Calculated properties

Compound; Space group; System; Method; Remark; Result
SrPtH4; C2/c, no. 15; -; GLLB-SC; -; calculated excess of the least direct gap over the band gap in GLLB-SC 0.30 eV
MgNb2N3; P6_3/mcm, no. 193; -; PBEsol; -; volume 10 Å³/atom
Co9Al7; Pm-3m, no. 221; (221) slab; r2SCAN; -; surface energy 2.6 J/m2
BiTeBr; P3m1, no. 156; -; r2SCAN+rVV10; -; net moment 0.0 μB/atom
Ga3AlP4; I-42m; -; r2SCAN; -; energy of formation -0.6 eV/atom
Cs3NiO3; C2/m, no. 12; -; r2SCAN+U; -; net moment 0.0 μB/atom
TaNb4C4N; C2/m; -; r2SCAN; -; bulk modulus 312 GPa
Sc2SeS2; R-3m, no. 166; -; HSE06+D3; -; "calculated least direct gap 3.24 eV; density 3.64 g/cm³; energy above competing phases 82 meV/atom"
AlCrZr12N16; P4/mmm; -; r2SCAN; the magnetic order is undecided; "largest atomic moment 2.37 μB; magnetisation 0.09 T; size of the spin polarisation at Fermi level 1 %; lead of parallel spins over the best other order -2 meV per magnetic atom"
La2ZnO4; Pnma, no. 62; -; r2SCAN with independent particles and HSE06's gap, at long wavelengths; -; "long-wave birefringence by independent particles 0.024; long-wave refractive index by independent particles 1.91"
orthorhombic ZnSnN2; Pna2_1, no. 33; temperature: 300, grain: 20; r2SCAN; -; lattice thermal conductivity along c at 300 K by the Boltzmann equation in r2SCAN 46.73 W/(m K)
Cu3GaTe4; I-42m, no. 121; spin-orbit: if heavy; the Boltzmann equation for a metal (r2SCAN, scaled by Ziman's formula, with PBEsol's spin-orbit correction); -; phonon-limited resistivity at 77 K by Ziman's formula in r2SCAN, with any correction for spin-orbit coupling 5.55 μΩ cm
SrNi2P2; I4/mmm, no. 139; -; r2SCAN, from the Fermi surface; -; mean plasma frequency 4.89 eV
Zr2Rh5PtB; I4mm, no. 107; -; r2SCAN; -; "shear modulus 101 GPa; Young's modulus 267 GPa"
ordered Ti2NbGa0.5Al0.5H; C2, no. 5; spin-orbit: if heavy; r2SCAN; -; "logarithmic mean energy of the phonons that couple in r2SCAN, with any correction for spin-orbit coupling 21.0 meV; London penetration depth without defects in r2SCAN, with any correction for spin-orbit coupling 91 nm; coherence length without defects in r2SCAN, with any correction for spin-orbit coupling 96 nm; spread of the superconducting gap over the Fermi surface in r2SCAN, with any correction for spin-orbit coupling 31 %; product of λ and the phonons' mean square energy in r2SCAN, with any correction for spin-orbit coupling 511 meV²"
Rb5TaTl2As4; Pnma, no. 62; -; r2SCAN+rVV10; -; net moment 0.0 μB/atom
Be2ThB2O7; Pmn21; -; r2SCAN+rVV10; -; calculated band gap 5.0 eV
ThMgNi4; F-43m; -; r2SCAN; -; calculated band gap 0.0 eV
Ag2HfO3; R3c; temperature: 900, bands: hse06, carriers: electrons, doping: 19; AMSET without the carriers' screening of phonons (r2SCAN's bands fitted to HSE06's, with spin-orbit coupling); -; "Seebeck coefficient with 10¹⁹ electrons per cm³ at 900 K by AMSET -388 μV/K; peak power factor with electrons at 900 K by AMSET 4.7 μW/(cm K²); peak power factor with electrons at 900 K by AMSET along the best axis 10.3 μW/(cm K²); ratio of the best axis's peak power factor with electrons at 900 K by AMSET to the worst axis's at that doping 5.4; peak figure of merit with electrons at 900 K for an assumed lattice 0.32"
Sc2IrIn; Fm-3m, no. 225; -; r2SCAN+rVV10; -; calculated band gap 0.0 eV
RuIr2ZnGa2Ge2; Pnna; -; r2SCAN; -; bulk modulus 179 GPa
ilmenite-type ZnTiO3; -; -; r2SCAN, an upper bound; -; "depth of the polar well 0.0 meV per atom; barrier to reversing the polarisation 0.0 meV per atom"
TiSeS; P-3m1, no. 164; -; r2SCAN+rVV10; -; bulk modulus 39 GPa
ordered Ge0.875Si0.125O2; Immm, no. 71; temperature: 300; Boltzmann equation in r2SCAN; -; "mean lattice thermal conductivity in r2SCAN at 300 K 32.0 W/(m K); lattice thermal conductivity in its worst direction at 300 K by the Boltzmann equation in r2SCAN 29.32 W/(m K); ratio of the best direction's lattice thermal conductivity to the worst's at 300 K by the Boltzmann equation in r2SCAN 1.23; mean width of the phonons, as a share of their frequency, at 300 K by the Boltzmann equation in r2SCAN 0.85 %"